DFT results

Sc2Te3, sheet | PBE | mean 2D Young's modulus 62.27 N/m
PbI2, sheet | PET-OMat-S+D3(BJ) (machine-learned potential) | mean 2D Young's modulus 13.48 N/m
In2TeSe, sheet | PET-OMAD-S (machine-learned potential) | mean 2D Young's modulus 41.02 N/m
hafnium diselenide (HfSe2), ultrathin sheet | PET-MAD-S 1.6 (machine-learned potential) | mean 2D Young's modulus 62.80 N/m
Zn2PBr, sheet | PET-OMAD-S (machine-learned potential) | mean 2D Young's modulus 53.03 N/m
ordered In0.5Ga0.5Se, ultrathin sheet | PBEsol | mean 2D Young's modulus 55.39 N/m
antimony oxybromide (SbOBr), ultrathin sheet | LDA | mean 2D Young's modulus 99.52 N/m
WMoTe4, sheet | r²SCAN | mean 2D Young's modulus 86.74 N/m
tin monoselenide (SnSe), ultrathin sheet | PET-OMAD-S (machine-learned potential) | mean 2D Young's modulus 37.55 N/m
BiSnSbTe4, ultrathin sheet | PET-OMat-S (machine-learned potential) | mean 2D Young's modulus 54.48 N/m
platinum disulfide (PtS2), ultrathin sheet | PET-OMAD-S+D3(BJ) (machine-learned potential) | mean 2D Young's modulus 64.03 N/m
GeSb2Se2Te2, ultrathin sheet | r2SCAN+rVV10 | mean 2D Young's modulus 87.75 N/m